r²SCAN gives Na on Zn's site at the Te core of the 30° Shockley partial in ZnTe [F-43m] (Burgers vector 1/6⟨112⟩, line along ⟨110⟩, glide plane (111), lowest core structure found, one defect per 17.3 Å of line) (remark: this method missed its lab check in Si; the core shifts or is rebuilt, so it depends on the defects' spacing; includes the potential of a charged line, which depends on the cell) an Eb to the dislocation (Eb > 0 attractive), EF − E_VBM = 0.44 eV of 1.05 eV and an Eb to the dislocation (Eb > 0 attractive), EF − E_VBM = 1.64 eV of 0.27 eV.